Simulation summary

Within r²SCAN, Ti6C3SO (C2) is found to have an average bond length from O to its 6 closest atoms of 2.269 Å and an average bond length from S to its 6 closest atoms of 2.351 Å.